r2SCAN+rVV10 predicts that Al2Se3 in Cc (no spin) has a calculated band gap of 2.52 eV. In the lab, Al2Se3 (α, monoclinic, Cc) shows a band gap of 3.1 eV. HSE06 hybrid DFT predicts that ReNBr in Pmmn has a calculated band gap of 0.00 eV. HSE06 hybrid DFT predicts that SrMn2N2 in I4/mmm has a calculated band gap of 1.60 eV. r2SCAN+rVV10 predicts that CuFeSeS in I2_12_12_1 has a calculated band gap of 0.34 eV. HSE06 hybrid DFT gives Sr2NbMoO6 in P4/mbm a calculated band gap of 0.00 eV. HSE06 hybrid DFT predicts that Pb2HgF6 in Cmce has a calculated band gap of 4.10 eV. r2SCAN meta-GGA predicts that LuAl3O6 in Pna21 has a calculated band gap of 5.09 eV. HSE06 hybrid DFT predicts that calcite-type aluminum orthoborate in R-3c has a calculated band gap of 7.94 eV. r2SCAN+U gives Cu3WO5 in Pmmm a calculated band gap of 0.00 eV. DFT (PBEsol) gives CoPd2Se2 in Ibam a calculated band gap of 0.00 eV. HSE06 hybrid DFT predicts that AgSbTeS in Pnma has a calculated band gap of 0.87 eV. r2SCAN meta-GGA predicts that AgGeF3 in P2_1/c has a calculated band gap of 3.94 eV. r2SCAN meta-GGA predicts that ScAl2N3 in Cmc2_1 has a calculated band gap of 3.33 eV. r2SCAN meta-GGA gives Ti2NiGe2 in Pmc2_1 a calculated band gap of 0.00 eV. r2SCAN meta-GGA gives germanium in P2_1 a calculated band gap of 0.09 eV. r2SCAN meta-GGA gives MoSiC2 in R3m a calculated band gap of 0.10 eV. GW (G0W0 from HSE06) predicts that Rb4WS5 in P2_1 (start: HSE06) has a calculated band gap of 2.48 eV. r2SCAN+rVV10 gives Ag2TaXeF11 in C2/c a calculated band gap of 0.15 eV. r2SCAN+rVV10 gives Cu3WSe5 in P312 a calculated band gap of 0.00 eV. r2SCAN+U gives MgMnGe2O6 in P-3m1 a calculated band gap of 0.82 eV. r2SCAN+U gives BaNiInO4 in Cc a calculated band gap of 0.83 eV. HSE06 hybrid DFT predicts that zincblende beryllium sulfide in F-43m has a calculated band gap of 4.07 eV. When BeS (F-43m) is measured, the band gap is 5.5 eV. r2SCAN+rVV10 predicts that Mg3O2(SeO3) in P-1 has a calculated band gap of 4.11 eV. r2SCAN meta-GGA gives MnCoAl2 in Cmcm a calculated band gap of 0.00 eV.